First-principles data

[PET-MAD-S 1.6 (machine-learned potential)] cubic ordered Sn0.625Ge0.375 (P-43m): enthalpy of mixing ΔH_mix with respect to pure Fd-3m germanium and Fd-3m tin = 35.15 meV atom⁻¹